r2SCAN+D3(BJ) predicts that C7Cl9N (Fdd2) (remark: doubtful) has an electron effective mass of 4.46 m_e. r2SCAN+D4 predicts that 2H-CuAlO2 (P63/mmc) (+1% biaxial strain in the (10-10) plane) has an electron effective mass of 0.69 m_e. OFR2 predicts that elemental sulfur (S) (P3_221, #154) (at 1.5 gigapascals) has an electron effective mass of 0.68 m_e. DFT (LDA) gives HgZn3S4 (P3m1) an electron effective mass of 0.11 m_e. optB88-vdW predicts that O1-NiO2 (P-3m1) (remark: doubtful: it relaxed to a cell whose proportions differ from the given one's by over 8%) has an electron effective mass of 0.77 m_e. HSE06+D3 predicts that NbTaI6Br2 (C2, #5) (+0.75% axial strain in the [010] direction) has an electron effective mass of 1.75 m_e. GLLB-SC gives ZrO2 (P3121) (on the lattice of TiO2) an electron effective mass of 0.63 m_e. DFT-r2SCAN predicts that Al4In2As3P3 (P3m1, #156) has an electron effective mass of 0.35 m_e. DFT-HSE06 gives TiMn2ZnO6 (R3, #146) (ε_biax = -1.5% in the (0001) plane) (remark: doubtful) an electron effective mass of 2.34 m_e. SOGGA11 gives strontium orthovanadate (Sr3V2O8) (C2, #5) (ε_biax = -0.8% in the (001) plane) (remark: doubtful) an electron effective mass of 2.49 m_e. DFT-r2SCAN gives MgSb2O6 (P-31m) an electron effective mass of 0.33 m_e. MS2 gives HfCaN2 (P4/nmm, #129) (remark: doubtful) an electron effective mass of 0.35 m_e. DFT-HSE06 predicts that BaHfSb2O8 (C2/m) (-1.5% biaxial strain in the (001) plane) has an electron effective mass of 0.48 m_e. LDA+U gives Mg2HgSe2Te (Cm) an electron effective mass of 0.12 m_e. DFT (LDA) gives Lu2Pb2O5 (P4/mmm, #123) an electron effective mass of 0.25 m_e. DFT-PBEsol gives magnesium aluminium oxide spinel an electron effective mass of 0.37 m_e. DFT-r2SCAN gives AlGaIn5P7 (R3m, #160) (ε_biax = +1.2% in the (0001) plane) an electron effective mass of 0.12 m_e. DFT-r2SCAN predicts that MnCu2SiSSe3 (Cm, #8) has an electron effective mass of 1.53 m_e. DFT-PBEsol predicts that Zn3P2O8 (P-1, #2) (-2.25% axial strain in the [010] direction) has an electron effective mass of 0.42 m_e. DFT-r2SCAN gives C14H4S12 (P-1) (-1% biaxial strain in the (001) plane) an electron effective mass of 2.44 m_e. rev-vdW-DF2 predicts that Nb3TeBr7 (P3m1, #156) (remark: doubtful) has an electron effective mass of 1.76 m_e. HSE06+D3 gives C7H8N4S (P2_1, #4) (at 2 gigapascals) an electron effective mass of 5.37 m_e. DFT (LDA) predicts that CuCNTe (P63mc) has an electron effective mass of 0.68 m_e. TASK gives barium platinate (BaPtO3) (P6_322, #182) (remark: doubtful: the result may have an error that comes from the set-up or the analysis) an electron effective mass of 2.06 m_e.